Crystal & Symmetry & System & Functional & Remark & Formation energy E_f [eV] \\
\hline
Zr3Ti4As4 & Immm & neutral zirconium vacancy (11-fold site), vs. pure elements, 33 atoms/cell & r2SCAN+D3(BJ) & - & 2.87 \\
K2Li2SSe & P4mm & neutral potassium vacancy (14-fold site), vs. pure elements, 24 atoms/cell & DFT (LDA) & doubtful: it includes the strain energy of another functional's geometry & 2.97 \\
HCrO2 & Cc & neutral chromium vacancy, vs. pure elements, 32 atoms/cell & DFT (r2SCAN) & doubtful & 6.39 \\
Ga4B2As5Sb & P3m1 & neutral As-on-B antisite (site 2 of 2), 36-atom cell, from the pure elements & DFT (r2SCAN) & - & -0.29 \\
Mg3Cd2Zn3S8 & Pm & neutral magnesium-on-cadmium antisite defect (site 2 of 2), vs. pure elements, 32 atoms/cell & SCAN+rVV10 & doubtful: it includes the strain energy of another functional's geometry & -1.87 \\
NiSe2V2O10 & P-1 & neutral vanadium vacancy, vs. pure elements, 30 atoms/cell & SCAN+rVV10 & doubtful: it includes the strain energy of another functional's geometry & 14.05 \\
TiRh7 & Fm-3m & neutral Ti vacancy, 32-atom cell, Ti-rich & DFT (PBEsol) & doubtful & 3.95 \\
In3Al2N3As2 & Cm & neutral F interstitial, 30-atom cell, from the pure elements & PET-MAD-S 1.6 (machine-learned potential) & - & -2.76 \\